Compound; Symmetry; Case; Functional; Remark; Result
CaSnO2; R3m; -; HSE06@PBE; -; calculated bandgap energy 2.56 eV
InB₅P₆; No. 38; -; rev-vdW-DF2; -; density of states within about 0.4 eV of the Fermi energy 0.095 states/eV per atom
Mo₂S₃Te; No. 164; -; rev-vdW-DF2; doubtful: it includes the strain energy of another functional's geometry; formation energy from the elements -0.74 eV atom⁻¹
WReS4; -; sheet; DFT (r2SCAN); doubtful: the cell may not be fully relaxed; "lattice constant a 3.189 Å; lattice parameter b 5.537 Å; average nearest-neighbour interatomic distance 2.390 Å; thickness between the outermost atoms 3.192 Å; shortest Re nearest-neighbour distance 2.372 Å; maximum first-shell Re–neighbour separation r_max 2.410 Å"